Compound & Symmetry & Case & experimental value & Method & Remark & Result \\
\hline
Sn$_2$BiSb$_3$Te$_8$ & Cm & -0.75% biaxial strain in the (100) plane & - & rev-vdW-DF2 & - & unit-cell parameter a 28.04 angstrom; unit-cell edge length b 4.353 angstrom; lattice constant c 7.550 angstrom; ρ 6.631 g/cm³; ⟨d$_{NN}$⟩ 3.074 angstrom; shortest Te–X distance (X in the first shell) 2.997 angstrom \\
In$_3$CrMn$_2$O$_9$ & Cmcm & - & - & PBE+U & - & unit-cell parameter a 10.29 angstrom; unit-cell edge length b 5.935 angstrom; lattice constant c 12.11 angstrom \\
VZrTiN3 & P3m1 & - & - & GGA-PBEsol & - & unit-cell parameter a 3.040 angstrom; lattice constant c 7.375 angstrom; ρ 6.526 g/cm³; ⟨d$_{NN}$⟩ 2.118 angstrom; shortest V–X distance (X in the first shell) 2.079 angstrom; d$_{max}$ from V to its first coordination shell 2.095 angstrom \\
SnFeGe & Ima2 & spins ferromagnetic & - & GGA-PBE & - & unit-cell parameter a 5.134 angstrom; unit-cell edge length b 6.272 angstrom; lattice constant c 6.244 angstrom; ρ 8.165 g/cm³; ⟨d$_{NN}$⟩ 2.627 angstrom \\
TaWCo$_6$ & P$\bar{6}$m2 & - & - & GGA-PBEsol & - & unit-cell parameter a 5.069 angstrom; lattice constant c 4.066 angstrom; ρ 13.19 g/cm³; ⟨d$_{NN}$⟩ 2.453 angstrom; shortest W–X distance (X in the first shell) 2.533 angstrom; d$_{max}$ from W to its first coordination shell 2.535 angstrom \\
TiAlNb$_5$Ru$_7$ & Amm2 & +3% uniaxial strain along [010] & - & GGA-PBE & - & unit-cell parameter a 3.070 angstrom; unit-cell edge length b 4.552 angstrom; lattice constant c 31.29 angstrom; ρ 9.467 g/cm³; ⟨d$_{NN}$⟩ 2.660 angstrom; shortest Nb–X distance (X in the first shell) 2.624 angstrom \\
ordered W$_{0.5}$Mo$_{0.5}$O$_3$ & P4mm & - & - & GGA-PBE & - & unit-cell parameter a 5.331 angstrom; lattice constant c 4.065 angstrom; ρ 5.401 g/cm³; ⟨d$_{NN}$⟩ 1.821 angstrom \\
Pb2Cd2SnTe5 & R3m & - & - & r²SCAN & - & unit-cell parameter a 4.469 angstrom; lattice constant c 54.70 angstrom; ρ 7.351 g/cm³; ⟨d$_{NN}$⟩ 3.141 angstrom; shortest Pb–X distance (X in the first shell) 3.232 angstrom; d$_{max}$ from Pb to its first coordination shell 3.244 angstrom \\
TiTa$_2$Nb$_2$Ru$_5$ & P4/mmm & - & - & r²SCAN & - & unit-cell parameter a 3.063 angstrom; lattice constant c 16.59 angstrom; ρ 11.75 g/cm³; ⟨d$_{NN}$⟩ 2.690 angstrom; shortest Ru–X distance (X in the first shell) 2.659 angstrom; d$_{max}$ from Ru to its first coordination shell 3.209 angstrom \\
MnSnO3 & R3c & -3% biaxial strain in the (0001) plane & - & GGA-PBEsol & - & unit-cell parameter a 5.207 angstrom; lattice constant c 14.59 angstrom; ρ 6.446 g/cm³; ⟨d$_{NN}$⟩ 2.036 angstrom; shortest Sn–X distance (X in the first shell) 2.043 angstrom; d$_{max}$ from Sn to its first coordination shell 2.125 angstrom \\
NdOBr & P4/nmm & - & a = 4.017 Å (PbFCl type) & GGA-PBEsol & not the ground state & unit-cell parameter a 3.976 angstrom; lattice constant c 7.415 angstrom; ρ 6.804 g/cm³; ⟨d$_{NN}$⟩ 2.594 angstrom \\
LaBiAl$_2$O$_6$ & R32 & -1.5% biaxial strain in the (0001) plane & - & GGA-PBE & - & unit-cell parameter a 5.331 angstrom; lattice constant c 13.24 angstrom; ρ 7.609 g/cm³; ⟨d$_{NN}$⟩ 2.011 angstrom; shortest Al–X distance (X in the first shell) 1.905 angstrom; d$_{max}$ from Al to its first coordination shell 1.914 angstrom \\
Ba2LaRuO6 & P-1, no. 2 & +2% uniaxial strain along [100] & - & GGA-PBEsol & - & unit-cell parameter a 6.081 angstrom; unit-cell edge length b 5.964 angstrom; lattice constant c 6.036 angstrom; ρ 6.618 g/cm³; ⟨d$_{NN}$⟩ 2.148 angstrom; shortest Ru–X distance (X in the first shell) 1.954 angstrom \\
Zr$_4$Nb$_2$CN$_5$ & Pm & - & - & GGA-PBEsol & - & unit-cell parameter a 5.536 angstrom; unit-cell edge length b 3.190 angstrom; lattice constant c 7.790 angstrom; ρ 7.637 g/cm³; ⟨d$_{NN}$⟩ 2.229 angstrom; β (conventional cell) 90.27 deg \\
Y3InN4 & R-3m & -1.6% uniaxial strain along [0001] & - & r²SCAN & - & unit-cell parameter a 3.454 angstrom; lattice constant c 32.52 angstrom; ρ 6.486 g/cm³; ⟨d$_{NN}$⟩ 2.404 angstrom; shortest Y–X distance (X in the first shell) 2.392 angstrom; d$_{max}$ from Y to its first coordination shell 2.438 angstrom \\
CdMg2ZnO4 & Amm2 & - & - & GGA-PBEsol & - & unit-cell parameter a 3.331 angstrom; unit-cell edge length b 7.887 angstrom; lattice constant c 8.210 angstrom; ρ 4.472 g/cm³; ⟨d$_{NN}$⟩ 1.986 angstrom; shortest Zn–X distance (X in the first shell) 1.991 angstrom \\
PdPtCo$_2$O$_4$ & C2/m & +1.5% biaxial strain in the (100) plane & - & GGA-PBEsol & - & unit-cell parameter a 11.81 angstrom; unit-cell edge length b 2.854 angstrom; lattice constant c 4.937 angstrom; ρ 9.745 g/cm³; ⟨d$_{NN}$⟩ 1.917 angstrom; shortest Co–X distance (X in the first shell) 1.893 angstrom \\
NbW$_3$Se$_6$Te$_2$ & Pm & - & - & PBE+D3(BJ) & - & unit-cell parameter a 5.833 angstrom; unit-cell edge length b 3.372 angstrom; lattice constant c 12.98 angstrom; ρ 8.935 g/cm³; ⟨d$_{NN}$⟩ 2.573 angstrom; β (conventional cell) 90.75 deg \\
ordered Mg$_{0.25}$Cd$_{0.5}$Zn$_{0.25}$S & Pmmm & at 3 GPa & - & GGA-PBE & - & unit-cell parameter a 3.742 angstrom; unit-cell edge length b 5.290 angstrom; lattice constant c 7.477 angstrom; ρ 4.967 g/cm³; ⟨d$_{NN}$⟩ 2.629 angstrom; shortest S–X distance (X in the first shell) 2.610 angstrom \\
ordered CuGa$_{0.5}$Al$_{0.5}$O$_2$ & P$\bar{6}$m2 & - & - & GGA-PBE & - & unit-cell parameter a 2.951 angstrom; lattice constant c 23.01 angstrom; ρ 5.510 g/cm³; ⟨d$_{NN}$⟩ 1.902 angstrom \\
CuSn$_5$O$_6$ & P4mm & -2.4% biaxial strain in the (001) plane & - & rev-vdW-DF2 & - & unit-cell parameter a 3.749 angstrom; lattice constant c 14.24 angstrom; ρ 6.248 g/cm³; ⟨d$_{NN}$⟩ 2.145 angstrom; shortest O–X distance (X in the first shell) 1.921 angstrom; d$_{max}$ from O to its first coordination shell 2.236 angstrom \\
RuMoN$_2$ & R$\bar{3}$m & at 2 GPa & - & r²SCAN & - & unit-cell parameter a 3.178 angstrom; lattice constant c 13.48 angstrom; ρ 9.507 g/cm³; ⟨d$_{NN}$⟩ 2.144 angstrom; shortest Ru–X distance (X in the first shell) 2.136 angstrom; d$_{max}$ from Ru to its first coordination shell 2.136 angstrom \\
ZrNb$_2$N$_3$ & Immm & -1.2% biaxial strain in the (100) plane & - & GGA-PBE & - & unit-cell parameter a 3.172 angstrom; unit-cell edge length b 4.416 angstrom; lattice constant c 9.488 angstrom; ρ 7.973 g/cm³; ⟨d$_{NN}$⟩ 2.203 angstrom; shortest N–X distance (X in the first shell) 2.201 angstrom \\
ordered W$_{0.75}$Mo$_{0.25}$Fe$_2$ & P3m1 & - & - & GGA-PBE & doubtful & unit-cell parameter a 4.666 angstrom; lattice constant c 7.781 angstrom; ρ 12.39 g/cm³; ⟨d$_{NN}$⟩ 2.445 angstrom \\